Calculated properties

Within transition-state theory on ωB97M-V//r2SCAN+rVV10, the reaction H2O(g) → OH* + H* (dissociative adsorption) at the two atoms of one dimer (bare Ge and bare Ge) on otherwise H-saturated Si(001)(2×1) (in-plane supercell area 2.36 nm²) (remark: r2SCAN+rVV10 missed its lab check on barriers) is found to have a log10 of the rate of crossing the barrier in s⁻¹ (from the gas at 1 Torr, per free site, 400 °C) of 1.1, a log10 of the rate of crossing the barrier in s⁻¹ (from the gas at 1 Torr, per free site, 600 °C) of 1.4, a log10 of the rate of crossing the barrier in s⁻¹ (from the gas at 1 Torr, per free site, 800 °C) of 1.7, a log10 of the rate of crossing the barrier in s⁻¹ (from the gas at 1 Torr, per free site, 1000 °C) of 1.9, a log10 of the rate constant of crossing the barrier in s⁻¹ (from the adsorbed state, 400 °C) of 6.4 and a log10 of the rate constant of crossing the barrier in s⁻¹ (from the adsorbed state, 600 °C) of 7.7.
Within transition-state theory on ωB97M-V//r2SCAN+rVV10, the reaction GeH4(g) + Cl* → H* + GeH3Cl(g) (exchange with a surface group; the two bonds swap partners) at a surface Si atom on Cl-covered Si(001)-2×1, strained by −3.0% in its plane (2.22 nm² cell) (remark: not checked against measurements) is found to have a log10 of the rate of crossing the barrier in s⁻¹ (from the gas at 1 Torr, per free site, 400 °C) of -9.9, a log10 of the rate of crossing the barrier in s⁻¹ (from the gas at 1 Torr, per free site, 600 °C) of -6.9, a log10 of the rate of crossing the barrier in s⁻¹ (from the gas at 1 Torr, per free site, 800 °C) of -4.9 and a log10 of the rate of crossing the barrier in s⁻¹ (from the gas at 1 Torr, per free site, 1000 °C) of -3.6.
The etch step (*O)Si(OH)3 + H2O(g) → *OH + Si(OH)4(g) (H2O breaking the last Si-O back bond, with a neighbouring group of the surface as the proton's relay; once the site has reacted with 2 H2O) on amorphous SiO2 with 4.1 OH per nm² (at the Si that starts bonded to O at 1.62, O at 1.63, O at 1.63 and O at 1.63 Å, whose 1.63 Å bond breaks, 1.45 nm² cell) was studied in transition-state theory on HSE06-D3(BJ)//r2SCAN+rVV10 with a ωB97M-V cluster correction (remark: r2SCAN+rVV10 missed its lab check on barriers; one patch of a glass that a learned potential made; one site of one small amorphous model; the surface is metastable, as it has a lower form), where its log10 of the rate of crossing the barrier in s⁻¹ (from the gas at 1 Torr, per free site, 25 °C) equals -18.2, its log10 of the rate of crossing the barrier in s⁻¹ (from the gas at 1 Torr, per free site, 250 °C) equals -10.2, its log10 of the rate of crossing the barrier in s⁻¹ (from the gas at 1 Torr, per free site, 600 °C) equals -5.9, its log10 of the rate constant of crossing the barrier in s⁻¹ (from the adsorbed state, 25 °C) equals -17.9, its log10 of the rate constant of crossing the barrier in s⁻¹ (from the adsorbed state, 250 °C) equals -5.6 and its log10 of the rate constant of crossing the barrier in s⁻¹ (from the adsorbed state, 600 °C) equals 0.9.